PBEsol run on In2GaSe2S, sheet (remark: doubtful: it includes the strain energy of another functional's geometry) finished: enthalpy of mixing from the two-dimensional end members In2GaSe3 and In2GaS3 of the same structure type = 0.739 meV per atom